Computed values

Formula & Case & Method & Remark & Segregation energy from a substitutional site in bulk WSi2 (negative if bound) [eV] \\
\hline
As substituting for Si at the (114)[1-10] symmetric tilt grain boundary in C11b WSi2 & substituting on the most compressed Si site, one solute atom per 0.82 nm² & DFT-r2SCAN & not checked against measurements & 0.03 \\